Ti2WAl5 in Pmm2 was studied in PET-OMAD-S (machine-learned potential), where its bulk modulus K equals 123 GPa.